Computed values

clean (0001) surface of ruthenium, reaction [C2H3O2]* + Ru(PhEt)(Et-chd) → [C2H3O2]Ru(PhEt)* + Et-chd (Ru(PhEt)(Et-chd) = (1-ethyl-1,4-cyclohexadiene)(ethylbenzene)ruthenium) at a full inhibitor layer of acetic acid (bound by AcOH → C2H3O2* + ½ H2; 7.6 per nm²), less one molecule per cell,, 1.57 nm² slab cell, gas phase at 10 Pa by transition-state theory on rev-vdW-DF2//r²SCAN+rVV10 (remark: not checked against measurements; from a constrained structure, not a true saddle; with estimated vibrations) -> log10 of the net rate per site in s⁻¹ at 150 °C, ignoring competing reactions -26.1, log10 of the net rate per site in s⁻¹ at 250 °C, ignoring competing reactions -21.2, log10 of the net rate per site in s⁻¹ at 350 °C, ignoring competing reactions -17.8
clean (110) surface of molybdenum, reaction [C6H13S]* + Mo(CO)6 → [C6H13S]Mo(CO)5* + CO at a full inhibitor layer of hexanethiol (bound by HexSH → C6H13S* + ½ H2; 5.9 per nm²), 1.54 nm² slab cell, gas phase at 10 Pa by transition-state theory on rev-vdW-DF2//r²SCAN+rVV10 (remark: not checked against measurements; from a constrained structure, not a true saddle; the top may be a constrained point on the way into the layer; with estimated vibrations) -> common logarithm of the forward reaction rate coefficient (per second, from the adsorbed state) at 250 °C -48.3
amorphous HfO2 with 6.7 OH/nm², reaction O-H* + Mo(NMe2)4 → O-Mo(NMe2)3* + HNMe2 (Mo(NMe2)4 = tetrakis(dimethylamido)molybdenum), 1.19 nm² slab cell, gas phase at 10 Pa by transition-state theory on ωB97M-V//r²SCAN+rVV10 (remark: r2SCAN+rVV10 missed its lab check on sticking probabilities; a spin crossing wasn't calculated; its electronic state is in doubt; one patch of a glass that a learned potential made; the path was followed in a higher electronic state) -> log10 k_r (reverse reaction, k_r in s⁻¹) at 250 °C 4.4, log10 of the reactive sticking probability at 250 °C 0.0
clean (0001) surface of cobalt, reaction Si(nPr)(OMe)3 → Si(nPr)(OMe)2* + OMe* (Si(nPr)(OMe)3 = trimethoxy(propyl)silane), supercell area of 1.47 nm² by r²SCAN+rVV10 -> partial charge of the reacting Si atom at the transition state from Bader analysis 2.31 e, partial charge of the reacting O atom at the transition state from Bader analysis -1.20 e
bare W(110), reaction HfCl4 → HfCl3* + Cl* at a full inhibitor layer of 1-octanethiol (bound by OctSH → C8H17S* + ½ H2; 6.1 per nm²), less one molecule per cell,, 1.48 nm² cell by r²SCAN+rVV10 (remark: not checked against measurements; the inhibitors move aside, over an unknown barrier) -> reaction energy from the separated reactants to the adsorbed products -0.49 eV
TiN(111), with a full layer of O in the places of the next N, and H on one O in three, carrying the product of O-H* + CoCp2 → O-Co(C5H5)* + CpH, reaction Co(C5H5)* + H2 → CoH* + CpH, 0.93 nm² slab cell, gas phase at 10 Pa by transition-state theory on rev-vdW-DF2//r²SCAN+rVV10 (remark: not checked against measurements; the precursor's own reaction is doubtful; the reference surface isn't in its lowest form) -> Arrhenius activation energy E_a with the adsorbed state as initial state, T = 250 °C 0.51 eV, common logarithm of the forward reaction rate coefficient (per second, from the adsorbed state) at 250 °C 4.8, log10 k_r (reverse reaction, k_r in s⁻¹) at 250 °C 11.1, Arrhenius activation energy for desorption of the gaseous product at 250 °C 1.79 eV, log10 of the desorption rate constant of the gaseous product in s⁻¹ at 250 °C 0.9, log10 of the reactive sticking probability at 250 °C -17.8
amorphous Al2O3 with 7.2 OH per nm², reaction [C6H5O3P]H* + MoCl5 → [C6H5O3P]MoCl4* + HCl at a full inhibitor layer of phenylphosphonic acid (bound by PhPO3H2 + OH* → PC6H6O3* + H2O; 3.6 per nm²), 1.11 nm² cell, gas at 10 Pa by transition-state theory on rev-vdW-DF2//r²SCAN+rVV10 (remark: not checked against measurements; a chelated product may be lower; one patch of a glass that a learned potential made; the slab has a lower form; with estimated vibrations) -> log10 of the net rate per site in s⁻¹ at 250 °C, ignoring competing reactions -15.7, log10 of the net rate per site in s⁻¹ at 400 °C, ignoring competing reactions -12.7, log10 of the net rate per site in s⁻¹ at 550 °C, ignoring competing reactions -10.8
amorphous SiO2 with 4.1 OH/nm², reaction C4H7O2* + H2 → nPrCOOH + H* at a full inhibitor layer of butanoic acid (bound by nPrCOOH + OH* → C4H7O2* + H2O; 3.4 per nm²), supercell area of 1.45 nm² by r²SCAN+rVV10 (remark: this method missed its lab check on layers' densities and losses; one patch of a glass that a learned potential made; the slab has a lower form) -> reaction energy from the separated reactants to the adsorbed products 0.59 eV, reaction energy from the separated reactants to the separated products 1.46 eV, ΔE_des (gaseous product) 0.88 eV